Calculated properties

DFT (r2SCAN) run on AlIn₂Se₂S₂ (C2/m) finished: mean atomic volume = 22.1 Å³ per atom
DFT-PBEsol run on InGa₃As₂Bi₂ (Amm2) (remark: without LO-TO splitting) finished: highest phonon wavenumber at q = 0 (without LO–TO splitting) = 215 cm-1